amorphous In-Ga-Zn oxide (In:Ga:Zn = 5:1:6), O atom (bonded to 1 Ga and 3 Zn; to 1 Ga and 2 Zn without the defect; 2.56 Å from the defect) at an O vacancy holding one H (charge -1; as H on metal; the missing O was bonded to 1 In, 1 Ga and 2 Zn; nearest metals Ga at 1.5 Å, Zn at 1.9 Å, In at 2.0 Å, Zn at 2.7 Å and Zn at 2.8 Å)
functional: HSE06 on r2SCAN geometries
remark: such values missed their lab check; a learned potential made the glass; it may ionize in a larger cell; metals trap two of the electrons, and in HSE06 such forms are almost never as stable as charge +1
NQCC C_Q for ¹⁷O: -1.72 MHz